First-principles data

## CdZn2Se3 in Cc
r2SCAN+rVV10 and r2SCAN results
remark: signs depend on the cell's orientation
e11: -0.10 C m⁻²
e12: 0.11 C m⁻²
e13: 0.00 C m⁻²
e15: -0.07 C m⁻²
e24: -0.07 C m⁻²
e26: 0.11 C m⁻²

## Sr3CaNi2W2O12 in P1
r2SCAN+U and HSE06 results
remark: signs depend on the cell's orientation
e11: -0.16 C m⁻²
e12: -0.09 C m⁻²
e13: 0.21 C m⁻²
e14: 0.03 C m⁻²
e15: 0.09 C m⁻²
e16: -0.09 C m⁻²

## Zn₂AuGaTe₄ in I4̄2m
r2SCAN+rVV10 and r2SCAN results
remark: signs depend on the cell's orientation
e14: -0.01 C m⁻²
e36: -0.07 C m⁻²

## V₄Mo₂O₁₃ in P1
r2SCAN+U and HSE06 results
remark: signs depend on the cell's orientation
e21: -0.04 C m⁻²
e22: -0.17 C m⁻²
e23: 0.04 C m⁻²
e24: 0.04 C m⁻²
e25: 0.00 C m⁻²
e26: -0.14 C m⁻²

## Zr₂FePtSb₂ in I4̄2d
r²SCAN results
remark: signs depend on the cell's orientation
e14: 0.38 C m⁻²
e36: 0.72 C m⁻²

## LiH₂AsO₄ in Pna2₁
r²SCAN results
remark: signs depend on the cell's orientation
e15: -0.22 C m⁻²
e24: 0.03 C m⁻²
e31: -0.23 C m⁻²
e32: 0.05 C m⁻²
e33: -0.47 C m⁻²

## monoclinic Cu₂SiS₃
r²SCAN results
remark: signs depend on the cell's orientation
e31: 0.07 C m⁻²
e32: 0.02 C m⁻²
e33: 0.13 C m⁻²
e35: -0.02 C m⁻²

## Ba₃Sn₂ in P4₃2₁2
r²SCAN results
remark: signs depend on the cell's orientation
e14: -0.17 C m⁻²

## BaTiGe3O9 in P-6c2
r²SCAN results
remark: signs depend on the cell's orientation
e22: -0.11 C m⁻²

## Ba3V2S7 in P63
r2SCAN+rVV10 and PBEsol+U results
remark: signs depend on the cell's orientation
e14: 0.00 C m⁻²
e15: -0.08 C m⁻²
e31: -0.28 C m⁻²
e33: 0.23 C m⁻²

## Tl2ZnI4 in P21
r2SCAN+rVV10 and r2SCAN results
remark: signs depend on the cell's orientation
e14: 0.02 C m⁻²
e16: 0.03 C m⁻²
e21: -0.05 C m⁻²
e22: -0.31 C m⁻²
e23: -0.02 C m⁻²
e25: 0.02 C m⁻²

## Mg₂VN₃ in Cmc2₁
r²SCAN results
remark: signs depend on the cell's orientation
e15: 0.18 C m⁻²
e24: 0.13 C m⁻²
e31: 0.63 C m⁻²
e32: 0.53 C m⁻²
e33: -1.72 C m⁻²

## BaAg₂GeSeS₃ in P1
r2SCAN+rVV10 and r2SCAN results
remark: signs depend on the cell's orientation
e31: 0.13 C m⁻²
e32: -0.07 C m⁻²
e33: -0.07 C m⁻²
e34: 0.02 C m⁻²
e35: 0.05 C m⁻²
e36: 0.08 C m⁻²

## ZnTiSiO₅ in Cc
r²SCAN results
remark: signs depend on the cell's orientation
e31: -0.77 C m⁻²
e32: -0.71 C m⁻²
e33: -1.75 C m⁻²
e35: 0.83 C m⁻²

## MnFe(PO₄)₂ in Pmc2₁
r2SCAN+U and HSE06 results
remark: signs depend on the cell's orientation
e15: -0.25 C m⁻²
e24: 0.29 C m⁻²
e31: 0.06 C m⁻²
e32: 0.24 C m⁻²
e33: 0.12 C m⁻²

## Ba₂ZrTiN₄ in P4mm
r²SCAN results
remark: signs depend on the cell's orientation
e15: -0.03 C m⁻²
e31: 0.48 C m⁻²
e33: -0.95 C m⁻²

## BaGa₂GeSe₆ in P1
r2SCAN+rVV10 and r2SCAN results
remark: signs depend on the cell's orientation
e21: -0.01 C m⁻²
e22: -0.31 C m⁻²
e23: -0.14 C m⁻²
e24: -0.09 C m⁻²
e25: -0.19 C m⁻²
e26: -0.11 C m⁻²

## La₂Bi₄O₉ in C2
r²SCAN results
remark: signs depend on the cell's orientation
e14: 0.80 C m⁻²
e16: 0.79 C m⁻²
e21: 0.22 C m⁻²
e22: 0.70 C m⁻²
e23: 0.35 C m⁻²
e25: 0.13 C m⁻²

## MnC₆N₂H₄Br₂ in P2₁
r2SCAN+rVV10 and HSE06 results
remark: signs depend on the cell's orientation
e34: 0.05 C m⁻²
e36: -0.01 C m⁻²

## MgSc₂HfS₆ in R3
r²SCAN results
remark: signs depend on the cell's orientation
e11: -0.06 C m⁻²
e14: 0.16 C m⁻²
e15: -0.18 C m⁻²
e22: -0.08 C m⁻²
e31: -0.25 C m⁻²
e33: -0.20 C m⁻²

## LaZrF₇ in P2₁
r²SCAN results
remark: signs depend on the cell's orientation
e34: -0.01 C m⁻²
e36: -0.04 C m⁻²

## Zn₄V₂O₉ in P2₁
r²SCAN results
remark: signs depend on the cell's orientation
e14: -0.07 C m⁻²
e16: 0.16 C m⁻²
e21: 0.20 C m⁻²
e22: 0.31 C m⁻²
e23: 0.19 C m⁻²
e25: -0.45 C m⁻²

## Ca2MnVO7 in Cm
r2SCAN+U and HSE06 results
remark: signs depend on the cell's orientation
e11: 0.72 C m⁻²
e12: -0.07 C m⁻²
e13: -0.02 C m⁻²
e15: -0.27 C m⁻²
e24: 0.04 C m⁻²
e26: -0.04 C m⁻²

## LaYO₂(O₂) in Cm
r²SCAN results
remark: signs depend on the cell's orientation
e31: 0.13 C m⁻²
e32: 0.11 C m⁻²
e33: -0.16 C m⁻²
e35: -0.14 C m⁻²